the aqueous cleavage of the Si-Si bond of SiH2(OH)-SiH(SiH3)2 (a cluster model of silicon) by HF (3 further explicit waters, etchant at 1 mol/L, associative path) was studied in ωB97M-V/SMD//B3LYP-D4 (remark: this method missed its lab check), where its relative electronic energy of the pre-reactive complex (separated reactants set to zero) equals -34.2 kJ/mol, its electronic energy of TS1 (Si–F bond formation and H transfer) relative to the separated reactants equals -8.1 kJ/mol, its electronic energy of adduct IM1 with respect to the separated reactants equals -16.7 kJ/mol, its electronic energy of TS2 (Si–Si bond cleavage) relative to separated reactants equals 6.5 kJ/mol, its ΔE_elec of INT2 (bond broken, new group on the center) vs. separated reactants equals -3.4 kJ/mol and its ΔE(TS3) vs. separated reactants (3 H transfers) equals 9.7 kJ/mol. the aqueous cleavage of the Hf-O bond of Hf(OH)3-OTi(OH)3 (a cluster model of doped or mixed HfO2) by water (+3 explicit H2O, pure H2O, hydrolysis) was studied in ωB97M-V/SMD//B3LYP-D4 (remark: this method missed its lab check; includes the metal's uptake of water; the metal may hold too few waters; forms with a further bridge, which can be much lower, were left out), where its relative electronic energy of the pre-reactive complex (separated reactants set to zero) equals -121.4 kJ/mol, its electronic energy of the Hf–O bond-breaking TS with respect to the isolated reactants equals -48.3 kJ/mol and its ΔEel(separated reactants → product complex) equals -96.2 kJ/mol. Within ωB97M-V/SMD//B3LYP-D4, the aqueous cleavage of the Si-N bond of Si(OH)3-NHBH2 (a cluster model of SiBN) by H3PO4 (3 further explicit waters, etchant at 1 mol/L, direct path with no adduct) (remark: this method missed its lab check) is found to have a relative electronic energy of the pre-reactive complex (separated reactants set to zero) of -53.6 kJ/mol, an electronic energy of the transition state relative to the separated reactants (Si-O forms and Si-N breaks) of 28.2 kJ/mol and a ΔEel(separated reactants → product complex) of -91.8 kJ/mol. the aqueous cleavage of the Zn-O bond of Zn(OH)(H2O)2-OIn(OH)2(H2O) (a cluster model of an oxide of In, Ga, Zn or Sn, such as IGZO or ITO) by HF (3 further explicit waters, etchant at 1 mol/L, a path on which the metal first binds the new group) was studied in ωB97M-V/SMD//B3LYP-D4 (remark: this method missed its lab check; includes the metal's uptake of water; the metal may hold too few waters; forms with a further bridge, which can be much lower, were left out), where its relative electronic energy of the pre-reactive complex (separated reactants set to zero) equals -88.9 kJ/mol, its electronic energy of the first transition state (Zn-F bond formation) relative to the separated reactants equals -85.3 kJ/mol, its electronic energy of the intermediate (bond intact, new non-water ligand on the metal) relative to separated reactants equals -108.7 kJ/mol, its second-step (Zn–O bond scission) transition-state electronic energy relative to the reactants at infinite separation equals -73.4 kJ/mol and its ΔEel(separated reactants → product complex) equals -87.5 kJ/mol. the aqueous cleavage of the Si-H bond of Si(SiH3)3-H (a cluster model of silicon) by water (helped by ethylenediamine) (3 additional explicit H₂O, etchant at 1 mol L⁻¹, associative reaction path) was studied in ωB97M-V/SMD//B3LYP-D4 (remark: this method missed its lab check), where its relative electronic energy of the pre-reactive complex (separated reactants set to zero) equals -27.7 kJ/mol, its electronic energy of the first transition state (Si-O bond formation) relative to the separated reactants equals 16.1 kJ/mol, its electronic energy of the intermediate (IM, adduct) relative to the separated-reactant asymptote equals -0.7 kJ/mol, its relative electronic energy of TS2 (Si–H scission with H transfer, separated reactants = 0) equals 42.5 kJ/mol and its ΔEel(separated reactants → product complex) equals -56.4 kJ/mol. Within ωB97M-V/SMD//B3LYP-D4, the aqueous cleavage of the Si-N bond of Si(NH2)2F-NHSiH3 (a cluster model of silicon nitride) by OH⁻ with N(CH3)4⁺ (3 further explicit waters, etchant at 1 mol/L, its parts already together, associative path) (remark: this method missed its lab check) is found to have a relative electronic energy of the pre-reactive complex (separated reactants set to zero) of -44.7 kJ/mol, an electronic energy of TS1 (Si–O bond formation and H transfer) relative to the separated reactants of -24.0 kJ/mol, an electronic energy of adduct IM1 with respect to the separated reactants of -95.9 kJ/mol, an electronic energy of TS2 (H transfer) relative to the separated reactants of -34.5 kJ/mol, a ΔEel(separated reactants → adduct IM2) of -59.7 kJ/mol and an electronic energy of the third transition state (Si–N bond breaking) with respect to the separated reactants of -50.7 kJ/mol. Within ωB97M-V/SMD//B3LYP-D4, the Si–C bond-breaking reaction of Si(CH2SiH3)(OH)2-CH2SiH3 (a cluster modeling SiC or SiCO) with HF2⁻ in water (3 additional explicit H₂O, etchant at 1 mol L⁻¹, associative reaction path) (remark: this method missed its lab check) is found to have a relative electronic energy of the pre-reactive complex (separated reactants set to zero) of -49.9 kJ/mol, an electronic energy of the first transition state (Si-F bond formation) relative to the separated reactants of 7.2 kJ/mol, an electronic energy of the intermediate (IM, adduct) relative to the separated-reactant asymptote of -16.4 kJ/mol, a ΔE‡_elec (separated reactants → TS2, Si–C bond rupture, 3 × H transfer) of 84.2 kJ/mol and a ΔEel(separated reactants → product complex) of -147.7 kJ/mol. the aqueous oxidation of the Ge-Si bond of Ge(SiH3)(OH)2-SiH3 (a cluster model of SiGe) by peracetic acid with HF (3 more explicit waters, c(etchant) = 1 mol/L, etchant preassembled, oxidation in multiple steps) was studied in ωB97M-V/SMD//B3LYP-D4 (remark: this method missed its lab check), where its relative electronic energy of the pre-reactive complex (separated reactants set to zero) equals -42.9 kJ/mol, its electronic energy of the first transition state (Si-O bond formation) relative to the separated reactants equals 19.1 kJ/mol, its electronic energy of the intermediate relative to the separated reactants (with the bond whole) equals 3.0 kJ/mol, its electronic energy of the second transition state relative to the separated reactants (Ge-O forms, Ge-Si breaks, O-O breaks and H transfer) equals 12.2 kJ/mol and its ΔEel(separated reactants → product complex) equals -507.9 kJ/mol. the aqueous oxidation of the Ge-Si bond of GeH2(SiH3)-SiH3 (a cluster model of SiGe) by HO2⁻ (3 further explicit waters, etchant at 1 mol/L, multistep oxidation) was studied in ωB97M-V/SMD//B3LYP-D4 (remark: this method missed its lab check), where its relative electronic energy of the pre-reactive complex (separated reactants set to zero) equals -24.0 kJ/mol, its electronic energy of the first transition state (Si-O bond formation) relative to the separated reactants equals -24.2 kJ/mol, its electronic energy of the intermediate relative to the separated reactants (with the bond whole) equals -41.9 kJ/mol, its electronic energy of the second transition state relative to the separated reactants (Ge-O forms, Ge-Si breaks and O-O breaks) equals -8.1 kJ/mol and its ΔEel(separated reactants → product complex) equals -473.4 kJ/mol. the aqueous oxidation of the Si-Si bond of SiH2(OH)-SiH(SiH3)2 (a cluster model of silicon) by H2O2 (3 further explicit waters, etchant at 1 mol/L, multistep oxidation) was studied in ωB97M-V/SMD//B3LYP-D4 (remark: this method missed its lab check), where its relative electronic energy of the pre-reactive complex (separated reactants set to zero) equals -36.5 kJ/mol, its electronic energy of TS1 (Si–O bond formation and H transfer) relative to the separated reactants equals 12.8 kJ/mol, its electronic energy of adduct IM1 with respect to the separated reactants equals 8.5 kJ/mol, its electronic energy of the second saddle point (2 H transferred) relative to the separated-reactant asymptote equals 21.2 kJ/mol, its ΔEel(separated reactants → adduct IM2) equals -22.7 kJ/mol and its electronic energy of the third transition state relative to the separated reactants (Si-O forms, Si-Si breaks, O-O breaks and H transfer) equals 31.0 kJ/mol. Ge-Ge scission by HF2⁻(aq) (Ge model cluster: Ge(GeH3)2(OH)-GeH3) (adduct-free direct pathway, 1 M etchant, 3 added explicit waters) was studied in ωB97M-V/SMD//B3LYP-D4 (remark: this method missed its lab check), where its relative electronic energy of the pre-reactive complex (separated reactants set to zero) equals -39.0 kJ/mol, its electronic energy of the first transition state relative to the separated reactants (Ge-F forms and Ge-Ge breaks) equals 55.8 kJ/mol, its electronic energy of the post-cleavage intermediate (new group on the central atom) minus the sum of the electronic energies of the isolated reactants equals 52.0 kJ/mol, its electronic energy of the second saddle point (3 H transferred) relative to the separated-reactant asymptote equals 91.1 kJ/mol and its ΔEel(separated reactants → product complex) equals -42.1 kJ/mol. Si–Ge oxidation by HO2⁻(aq) in SiGe modeled as the SiH2(OH)-GeH3 cluster (with 3 extra water molecules treated explicitly, 1 mol L⁻¹ etchant, oxidation via a multistep mechanism) was studied in ωB97M-V/SMD//B3LYP-D4 (remark: this method missed its lab check), where its relative electronic energy of the pre-reactive complex (separated reactants set to zero) equals -67.7 kJ/mol, its electronic energy of the first transition state (Si-O bond formation) relative to the separated reactants equals -40.8 kJ/mol, its electronic energy of the intermediate (IM, adduct) relative to the separated-reactant asymptote equals -67.8 kJ/mol, its electronic energy of the second transition state relative to the separated reactants (Ge-O forms, Si-Ge breaks, O-O breaks and H transfer) equals -42.2 kJ/mol and its ΔEel(separated reactants → product complex) equals -524.3 kJ/mol. Within ωB97M-V/SMD//B3LYP-D4, acid hydrolysis of the Si–N bond in the silicon nitride cluster model Si(NH2)2F-NHSiH3 by H3O⁺ in aqueous solution (3 additional explicit H₂O, etchant at 1 mol L⁻¹, associative reaction path) (remark: this method missed its lab check) is found to have a relative electronic energy of the pre-reactive complex (separated reactants set to zero) of -65.7 kJ/mol, an electronic energy of the first transition state (Si-O bond formation) relative to the separated reactants of -59.3 kJ/mol, an electronic energy of adduct IM1 with respect to the separated reactants of -90.3 kJ/mol, an electronic energy of TS2 (H transfer) relative to the separated reactants of -82.0 kJ/mol, a ΔEel(separated reactants → adduct IM2) of -98.1 kJ/mol and a ΔE(TS3) vs. separated reactants (2 H transfers) of -97.5 kJ/mol. the reaction of Si(OH)3-OH with H2SO4 in water that breaks the Si-O bond (associative mechanism, 3 additional explicit waters, preformed etchant complex at 1 mol/L) was studied in ωB97M-V/SMD//B3LYP-D4 (remark: this method missed its lab check), where its relative electronic energy of the pre-reactive complex (separated reactants set to zero) equals -56.6 kJ/mol, its E_elec rel. to isolated reactants (TS1, Si-O formation, 2 × H transfer) equals -11.7 kJ/mol, its electronic energy of adduct IM1 with respect to the separated reactants equals -35.4 kJ/mol, its ΔEel(separated reactants → adduct IM2) equals -32.9 kJ/mol, its second-step (Si–O bond scission) transition-state electronic energy relative to the reactants at infinite separation equals -21.3 kJ/mol and its ΔEel(separated reactants → product complex) equals -43.7 kJ/mol. Within ωB97M-V/SMD//B3LYP-D4, the aqueous oxidation of the Si-Si bond of Si(SiH3)2(OH)-SiH3 (a cluster model of silicon) by peracetic acid with HF (3 more explicit waters, c(etchant) = 1 mol/L, etchant preassembled, oxidation in multiple steps) (remark: this method missed its lab check) is found to have a relative electronic energy of the pre-reactive complex (separated reactants set to zero) of -39.3 kJ/mol, an electronic energy of TS1 (Si–O bond formation and H transfer) relative to the separated reactants of 26.8 kJ/mol, an electronic energy of the intermediate (IM, adduct) relative to the separated-reactant asymptote of 14.8 kJ/mol, an electronic energy of the second transition state relative to the separated reactants (Si-O forms, Si-Si breaks and O-O breaks) of 27.6 kJ/mol and a ΔEel(separated reactants → product complex) of -571.1 kJ/mol. the aqueous oxidation of the Si-Si bond of Si(SiH3)2F-SiH3 (a cluster model of silicon) by HO2⁻ (3 further explicit waters, etchant at 1 mol/L, multistep oxidation) was studied in ωB97M-V/SMD//B3LYP-D4 (remark: this method missed its lab check), where its relative electronic energy of the pre-reactive complex (separated reactants set to zero) equals -39.3 kJ/mol, its electronic energy of adduct IM1 with respect to the separated reactants equals -47.2 kJ/mol, its electronic energy of the second transition state relative to the separated reactants (Si-O forms and Si-O breaks) equals -44.5 kJ/mol, its electronic energy of the second intermediate relative to the separated reactants (with the bond whole) equals -57.9 kJ/mol, its electronic energy of the third transition state relative to the separated reactants (Si-O forms and Si-O breaks) equals -48.4 kJ/mol and its electronic energy of adduct INT3 minus the sum of the electronic energies of the isolated reactants equals -94.2 kJ/mol.